Calculated properties

When Bi on Zn's site in wurtzite ZnO (space group P63mc) (charge +3) is calculated with DFT (r2SCAN) (remark: such values missed their lab check, which had only other elements), the initial-state Zn 2p binding-energy shift from the perfect crystal (mean over 3 atoms 3.2 Å from the defect's centre) is 1.66 eV, the initial-state Zn 2p binding-energy shift from the perfect crystal (mean over 6 atoms 3.4 Å from the defect's centre) is 1.32 eV, the initial-state Zn 2p binding-energy shift from the perfect crystal (one atom 3.5 Å from the defect's centre) is 1.32 eV and the initial-state Zn 2p binding-energy shift from the perfect crystal (one atom 5.3 Å from the defect's centre) is 1.82 eV.

We ran DFT (r2SCAN) on a F interstitial paired with a H interstitial in InGaZnO4 (space group P2/m, #10) (row-ordered Ga/Zn, charge state 0) (remark: such values missed their lab check, which had only other elements) and found that its initial-state Zn 2p binding-energy shift from the perfect crystal (one atom 1.9 Å from the defect's centre) is 0.31 eV, its initial-state Ga 2p binding-energy shift from the perfect crystal (one atom 1.9 Å from the defect's centre) is -0.15 eV, its initial-state Zn 2p binding-energy shift from the perfect crystal (one atom 3.0 Å from the defect's centre) is -0.41 eV, its initial-state In 3d binding-energy shift from the perfect crystal (one atom 3.0 Å from the defect's centre) is 0.23 eV, its initial-state Ga 2p binding-energy shift from the perfect crystal (one atom 3.1 Å from the defect's centre) is 0.04 eV and its initial-state Ga 2p binding-energy shift from the perfect crystal (one atom 4.7 Å from the defect's centre) is -0.28 eV.